Simulation summary

Crystal	Symmetry	Method	Lattice constant a [Å]	Lattice constant c [Å]	Density [g/cm³]	Mean distance to the nearest neighbour [Å]
Mo2W2S5Se3	P3m1	PBE+D3(BJ)	3.196	24.74	7.260	2.447